Ir(acac)(cod) + H2 → IrH2(acac)(cod) (oxidative addition, gas phase), acac: acetylacetonate, cod: 1,5-cyclooctadiene / ωB97X-D3(BJ) / entropy of reaction at 298 K and 1 bar -114.7 J/(mol K) / vibrational zero-point term in Δ_rH 22.8 kJ/mol
gas-phase silyl group transfer between PtCl2(CO)2 and SiH2Cl2 producing Pt(SiHCl2)Cl(CO)2 and HCl / ωB97X-D3(BJ) / entropy of reaction at 298 K and 1 bar -9.3 J/(mol K) / vibrational zero-point term in Δ_rH -6.7 kJ/mol
vapor-phase conversion of MoOCl3 and SiH(CH3)3 into MoH(O)Cl2 and SiCl(CH3)3 by exchange of ligands / ωB97X-D3(BJ) / entropy of reaction at 298 K and 1 bar -2.4 J/(mol K) / vibrational zero-point term in Δ_rH -1.3 kJ/mol
the gas-phase silylation GaF3 + Si2H6 → Ga(SiH3)F2 + SiH3F / ωB97X-D3(BJ) / entropy of reaction at 298 K and 1 bar 23.6 J/(mol K) / vibrational zero-point term in Δ_rH 3.2 kJ/mol
gas-phase reaction HCl + Si(OH)3(Si(OH)3) → SiH(OH)3 + SiCl(OH)3, second reactant: a molecular model of an oxygen vacancy, which is an Si-Si bond; surface modeled: silica / ωB97X-D3(BJ) / entropy of reaction at 298 K and 1 bar 35.6 J/(mol K) / vibrational zero-point term in Δ_rH 4.6 kJ/mol
gas-phase reaction SiCl(CH3)3 + cyclo[NHSiH2NHSiH2] → Si(CH3)3(NHSiH2NHSiH2Cl), second reactant: a molecular model of a silazane ring of two Si; surface modeled: silicon nitride / ωB97X-D3(BJ) (remark: a structure keeps a stray imaginary mode) / entropy of reaction at 298 K and 1 bar -146.7 J/(mol K) / vibrational zero-point term in Δ_rH 5.9 kJ/mol
gas-phase reaction Si(CH3)3(NHSi(CH3)3) + C6H5OH → Si(CH3)3(OC6H5) + Si(CH3)3(NH2), second reactant: a molecular model of a phenolic hydroxyl; surface modeled: an oxidised carbon mask, or a resist / ωB97X-D3(BJ) / entropy of reaction at 298 K and 1 bar 7.3 J/(mol K) / vibrational zero-point term in Δ_rH -1.4 kJ/mol
abstraction reaction MoF6 + H → MoF5 + HF in the gas phase / ωB97X-D3(BJ) / entropy of reaction at 298 K and 1 bar 72.6 J/(mol K) / vibrational zero-point term in Δ_rH 15.2 kJ/mol
the gas-phase oxidative addition IrH(CO)3 + HCl → IrH2Cl(CO)3 / ωB97X-D3(BJ) / entropy of reaction at 298 K and 1 bar -147.9 J/(mol K) / vibrational zero-point term in Δ_rH 12.4 kJ/mol
gas-phase oxidative addition Ir(C2H4)Cp + CH3CH2I → Ir(C2H4)(C2H5)CpI / ωB97X-D3(BJ) / entropy of reaction at 298 K and 1 bar -193.4 J/(mol K) / vibrational zero-point term in Δ_rH 12.3 kJ/mol
the gas-phase abstraction MoCl4 + H → MoCl3 + HCl / ωB97X-D3(BJ) / entropy of reaction at 298 K and 1 bar 45.2 J/(mol K) / vibrational zero-point term in Δ_rH 13.9 kJ/mol
gas-phase ligand exchange RuCp2 + AlCl3 → RuCpCl + AlCpCl2 / ωB97X-D3(BJ) / entropy of reaction at 298 K and 1 bar 76.4 J/(mol K) / vibrational zero-point term in Δ_rH -2.6 kJ/mol
vapor-phase conversion of IrCl3 and Al(CH3)3 into Ir(CH3)Cl2 and Al(CH3)2Cl by exchange of ligands / ωB97X-D3(BJ) / entropy of reaction at 298 K and 1 bar 6.8 J/(mol K) / vibrational zero-point term in Δ_rH 4.9 kJ/mol
gas-phase reaction NbBr5 + HCOOH → Nb(HCOO)Br4 + HBr / ωB97X-D3(BJ) / entropy of reaction at 298 K and 1 bar -18.3 J/(mol K) / vibrational zero-point term in Δ_rH -11.2 kJ/mol
the gas-phase ligand exchange SnCl2 + AlH3 → SnHCl + AlH2Cl / ωB97X-D3(BJ) / entropy of reaction at 298 K and 1 bar 14.6 J/(mol K) / vibrational zero-point term in Δ_rH 0.9 kJ/mol
gas-phase reaction H2O + Si(NH2)4 → NH3 + Si(OH)(NH2)3, second reactant: a molecular model of an amino group; surface modeled: silicon nitride / ωB97X-D3(BJ) / entropy of reaction at 298 K and 1 bar 21.1 J/(mol K) / vibrational zero-point term in Δ_rH 1.6 kJ/mol